First-principles data

bare monoclinic ZrO2(-111), C atom (bonded to H and 2 C; one of 4 alike) of intact adsorbed MgCp2, coverage 0.75 per nm²
functional: r²SCAN on r²SCAN+rVV10 geometries
remark: partly dissociated, with a bond stretched by over 18%
Bader charge of C (ground state): -0.16 e
Bader charge of C (with the core hole, counting its charge): -1.24 e
adsorbate's gain of Bader electrons with the core hole (which overstates the charge transfer): 0.18
range of the initial-state C 1s shifts over the like atoms (highest less lowest): 0.09 eV

α-cristobalite SiO2(101) with 2.4 OSiMe3 and 2.4 OH per nm², C atom (in C5H5F3O2; bonded to 3 H and C) of reacted trifluoroacetylacetone (enol) (turned into C6H8F3O2 (with CH3 from the slab, on Si)), coverage 0.61 per nm²
functional: r²SCAN on r²SCAN+rVV10 geometries
remark: one of several forms of this termination; other products may be lower
Bader charge of C (ground state): 0.00 e
Bader charge of C (with the core hole, counting its charge): -1.15 e
adsorbate's gain of Bader electrons with the core hole (which overstates the charge transfer): 0.11

hydroxylated monoclinic HfO2(001) surface (7.6 bridging OH/nm²), C atom (in C4HF6; bonded to 2 C and F) of reacted hexafluorobutadiene (turned into C4HF6 (with H from the slab, on Hf and O)), surface coverage 0.95 nm⁻²
functional: r²SCAN on r²SCAN+rVV10 geometries
remark: other products may be lower
Bader charge of C (ground state): 0.78 e
Bader charge of C (with the core hole, counting its charge): -0.49 e
adsorbate's gain of Bader electrons with the core hole (which overstates the charge transfer): 0.16